F_i diffusion in tantalum diboride (TaB2) in P6/mmm, hexagonal (in the slowest direction, along [001]) was studied in r²SCAN+rVV10 + harmonic transition-state theory on rescaled r²SCAN geometries and vibrations (remark: not checked against measurements; the real crystal is probably full of vacancies, unlike this ideal one; most of the impurity would be trapped at vacancies, so a measured diffusivity would be lower), where its log₁₀[D(100 °C)/(m² s⁻¹)] equals -21.3, its log₁₀[D(400 °C)/(m² s⁻¹)] equals -14.4, its log₁₀[D(800 °C)/(m² s⁻¹)] equals -11.1, its diffusion activation energy Q (from the slope of the Arrhenius plot at 400 °C) equals 1.15 eV and its base-10 logarithm of the Arrhenius prefactor for diffusion in m²/s at 400 °C equals -5.7.
Within DFT-HSE06, Ta on Al's site in wurtzite AlN in P63mc (charge -1, spin 3/2, about Cs symmetry, nucleus: Al with 4 N at 1.85 to 1.92 Å, 2.93 Å from the atom with the most spin, mean of 2 alike) (remark: sensitive to the k-mesh) is found to have a ∫(ρ↑ − ρ↓) dV over the atom's Voronoi cell of 0.036 electrons, a local s-channel spin population (PAW-sphere projection) of 0.002 electrons, a local p-channel spin population (PAW-sphere projection) of 0.002 electrons and an atomic d spin population ρd (PAW sphere) of 0.006 electrons.